DFT results

| Formula | Space group | Functional | Result |
|---|---|---|---|
| IrCo4Sc5 | P4/mmm | r2SCAN | 3d-projected local density of states at the Fermi level per eV per scandium atom 0.20; 3d-projected local density of states at the Fermi level per eV per cobalt atom 0.11; 5d-projected local density of states at the Fermi level per eV per iridium atom 0.081 |
| CrCsH4 | C2/m | r2SCAN | electron band mass 1.40 m_e |